Crystal	Symmetry	System	Functional	Electronic DOS in a window of about ±0.4 eV centered on the Fermi energy [states/eV per atom]
BiAuOS	#67	Bi-site Sn, 1 of 8 replaced	r²SCAN+SOC	0.139
In$_2$Au	#225	-	DFT (LDA)	0.322